Calculated properties

Compound	Space group	Method	Remark	Electronic DOS in a window of about ±0.4 eV centered on the Fermi energy [states/eV per atom]
monoclinic Pd2SSe3	#4	LDA	doubtful	0.294